Computed values

- HfMoWTiO8 in Pm, #6: SCAN (remark: doubtful: it includes the strain energy of another functional's geometry) excess enthalpy over a mechanical mixture of P2/m HfW2TiO8 and P2/m HfMo2TiO8 -10.47 meV per atom